Simulation summary

We ran vdW-DF-cx on a neutral Ni-on-Pt antisite in PtNi5Al6 (P4/mmm) (48-atom cell, from the pure elements) (remark: doubtful: it includes the strain energy of another functional's geometry) and found that its defect formation energy is 0.45 eV.